Simulation summary

[r2SCAN] WTiV2O8 (Cmmm), Ta substituting for V, 1 in 4: lattice constant a = 6.561 Å, lattice constant b = 6.644 Å, lattice constant c = 5.918 Å, mean distance from the doped site to its 6 nearest neighbours = 1.984 Å, change in volume per atom = 2.569 %